Computed values

1. Zr3AlO [Cmcm]: DFT-r2SCAN r2SCAN electron-phonon resistivity at 300 K in the lowest-resistivity direction, including any SOC correction 19.80 μΩ cm
2. trigonal Mg₂MnF₆ [P3̄1m]: Boltzmann equation in r²SCAN (remark: without scattering by spins) lattice thermal conductivity anisotropy ratio κ_max/κ_min at 300 K (BTE, r2SCAN) 1.28, 300 K lattice thermal conductivity (LTC) in the lowest-κ direction from r2SCAN Boltzmann transport calculations 6.77 W m⁻¹ K⁻¹, directionally averaged lattice contribution to the thermal conductivity at 300 K (DFT, r2SCAN) 8.01 W m⁻¹ K⁻¹
3. tetragonal BaCuTe₂ [P4/nmm]: DFT-r2SCAN volume per atom 31.1 A^3/atom
4. MgPtO3 [R3c]: DFT-HSE06 calculated electronic band gap 2.82 eV
5. SrPd4Ag8 [I4/mmm]: DFT-r2SCAN ρ_calc 9.59 g/cm³, ΔE vs. competing phases 19 meV atom⁻¹, crystal binding energy relative to isolated atoms 3.35 eV per atom, Fermi-level density of states 0.28 per eV per atom
6. orthorhombic Mn₅Ga₃ [Cmmm]: DFT-r2SCAN net spin moment 0.00 μ_B/atom
7. trigonal platinum diselenide [P3̄m1]: DFT-HSE06 calculated minimum direct band gap 1.27 eV, calculated electronic band gap Eg with SOC included 0.85 eV; vs expt.: PtSe2 (1T, P-3m1): band gap = 0.62 eV (film, bilayer, scanning tunneling spectroscopy)
8. gallium(III) nitride: strained cells' levels (r²SCAN, without spin-orbit coupling) deformation potential constant E1 for electrons 6.7 eV